| compound | system | theory | remark | segregation energy from its most stable site in bulk Ru (negative if bound) (most stable site) [eV] |
|---|---|---|---|---|
| N solute at the (10-12)[1-210] STGB in hcp Ru | with 1.46 solute atoms per square nanometre | DFT-PBEsol | the same calculation in r2SCAN missed its lab check | -1.06 |